Computed values

Calculations on a substitutional Tl atom in diamond cubic silicon (Fd-3m, no. 227) (charge -1) with PBEsol yield an onsite force constant Φ_ii of the thallium atom along any direction of 9.5 eV/Å².